Calculated properties

## cubic Y2O3, Al–vacancy defect pair (Al_Y–V_O), charge -1, spin 1/2, on the Y site with 6 O at a mean 2.28 Å, about C1 symmetry, nucleus: Y with 5 O at 2.24 to 2.36 Å, with the most spin
DD-PBE0 on HSE06 geometries results
remark: hardly checked against measurements for such a metal; the orbital term is left out, and may be large; the isotropic part lacks core polarization
isotropic ⁸⁹Y hyperfine coupling a: -17.8 MHz
axial ⁸⁹Y hyperfine coupling b (A∥ = a + 2b): -4.11 MHz